DFT results

Si (001) (2×1 phase, H-capped elsewhere), band of the antisymmetric C-H stretch of CH3 bonded to Si (2 modes per cell) at the reacting site after the step SiH3CH3(g) → SiH3* + CH3* (at the two atoms of one dimer (bare Si and bare Ge)), supercell cross-section 2.4 nm²
functional: rev-vdW-DF2
remark: the product may have lower forms
mean length of the stretching bonds: 1.103 Å

hydroxylated m-HfO2(-111) surface (OH coverage: 2.3 nm⁻² terminal, 2.3 nm⁻² bridging), band of the antisymmetric C-H stretch of CH3 bonded to C (2 modes per cell) at the reacting site after the step O-H* + Si(nPr)Cl3 → O-Si(nPr)Cl2* + HCl, supercell cross-section 1.3 nm²
functional: GGA-PBEsol
remark: the product may have lower forms
mean length of the stretching bonds: 1.104 Å

(101) surface of α-cristobalite SiO2 with 4.9 Q³ silanols/nm², band of the Si-O stretch of O bonded to Hf and Si (mixed with the Hf-O stretch of O bonded to Hf and Si; one mode per cell) at the reacting site after the step O-Hf(C5H5)(NMe2)2* → O-HfH(C5H5)(NMe2)* + MeN=CH2 (earlier: HfCp(NMe2)3 binds at O-H and loses NMe2 as HNMe2), supercell cross-section 1.6 nm²
functional: rev-vdW-DF2
remark: the product may have lower forms
mean length of the stretching bonds: 1.619 Å

β-Si3N4(0001) covered with NH2 (6.0 nm⁻²) and NH (6.0 nm⁻²), band of the Si-N stretch of NH2 bonded to Hf and Si (4 modes per cell) at the reacting site after the step N-HfCl3* + N2H4 → N-HfCl2(NHNH2)* + HCl (earlier: HfCl4 binds at N-H and loses Cl as HCl), supercell cross-section 1.5 nm²
functional: GGA-PBEsol
remark: the product may have lower forms
mean length of the stretching bonds: 1.765 Å

hydroxylated α-Al2O3(0001) surface with 15.3 bridging OH groups per nm², band of the symmetric Si-O stretch of O bonded to C and Si (the lower in wavenumber of 2 such; one mode per cell) at the reacting site after the step O-H* + SiPh(OMe)3 → O-SiPh(OMe)2* + MeOH, supercell cross-section 1.4 nm²
functional: r2SCAN+rVV10
remark: the product may have lower forms
mean length of the stretching bonds: 1.653 Å
Cartesian force constant between the bond's two atoms (along the bond): 21.7 eV/Å²
share of the named motion in the band: 31 %

InGaZnO4 (amorphous, surface OH: 6.9 nm⁻²), band of the Zn-O stretch of O bonded to Ga and Zn (mixed with the Ga-O stretch of O bonded to Ga and Zn; one mode per cell) at the reacting site after the step O-H* + O-ZnEt* → (O)2Zn* + C2H6 (earlier: ZnEt2 binds at O-H and loses Et as C2H6), supercell cross-section 1.2 nm²
functional: rev-vdW-DF2
remark: one small patch, and a learned potential made the glass; the product may have lower forms
mean length of the stretching bonds: 1.815 Å

bare Ir(111) surface, band of the antisymmetric C-H stretch of CH3 bonded to C (one mode per cell) at the reacting site after the step Pt(MeCp)Me3 → Pt(MeCp)Me2* + Me*, supercell cross-section 1.0 nm²
functional: r2SCAN+rVV10
remark: other bonds also changed, which the equation doesn't show; the product may have lower forms
mean length of the stretching bonds: 1.093 Å
Cartesian force constant between the bond's two atoms (along the bond): 30.0 eV/Å²

Ru(0001) with hcp-site O at one-quarter-monolayer coverage in a (2×2) arrangement, band of the Ru-O stretch of O bonded to Hf and three Ru (3 modes per cell) at the reacting site after the step Hf(NMe2)4 → Hf(NMe2)3* + NMe2*, supercell cross-section 1.0 nm²
functional: rev-vdW-DF2
remark: the product may have lower forms
mean length of the stretching bonds: 2.099 Å

pristine m-ZrO2(-111) surface, band of the Zr-O stretch of O bonded to Mo and Zr (mixed with the Mo-O stretch of O bonded to Mo and three Zr; Mo-Cl stretch of Cl bonded to Mo; one mode per cell) at the reacting site after the step MoO2Cl2 → MoO2Cl* + Cl*, supercell cross-section 1.3 nm²
functional: rev-vdW-DF2
remark: the product may have lower forms
mean length of the stretching bonds: 2.327 Å